Computed values

compound; space group; theory; calculated energy band gap [eV]
phenacite-type Ge3N4; -; HSE06@PBE; 3.31
TiSi3O8; C2/m; HSEsol; 3.48